When MAB phase Mo2AlB2 [Cmmm] is calculated with PBEsol+DMFT, the theoretical band gap is 0.00 eV.
When a Ti_{Ni}^{0} center in TiNiSi4 [C2/m] (relative to the pure elements, supercell of 36 atoms) is calculated with r2SCAN meta-GGA, the formation energy is 2.33 eV.
When the (110) surface of Ti2Al3 [P4/m] (8.9 Å film) is calculated with HSEsol, the theoretical band gap is 0.00 eV.
When a (0 0 1)-oriented surface of Nb2VAu2 [I4/mmm] (slab thickness = 15.2 Å) is calculated with DFT (PBEsol), the surface energy is 1.66 J/m2.
We ran MACE-MPA-0 (machine-learned potential) on Cd3Zn2HgO6 [C2/m] and found that its volume is 12.7 Å³/atom.
We ran HSE06 hybrid DFT on the (0001) surface of Ta2WCo9 [P-3m1] (12.4 Å film) and found that its density of states within about 0.2 eV of the Fermi level is 0.470 states/eV per atom.
When a neutral Sc vacancy (next to 4 Pt and 4 Ru) in Sc3Ru2Pt [P-3m1] (36-atom cell, from the pure elements) is calculated with DFT-LDA (remark: doubtful: it includes the strain energy of another functional's geometry), the formation energy is 4.98 eV.
We ran r2SCAN meta-GGA on CaMg2PBi [P3m1] and found that its mean electron effective mass is 0.39 m_e.